First-principles data

γ-Si3N4 in Fd-3m, Si on N's site, in the growth that favours it most by r2SCAN with HSE06 band edges => charge-state +3 formation energy (EF at the VB maximum) 0.52 eV
Sr2ScSbO6 in P21/c, Sc vacancy, in the growth that favours it most by r2SCAN with HSE06 band edges => charge-state +3 formation energy (EF at the VB maximum) 2.56 eV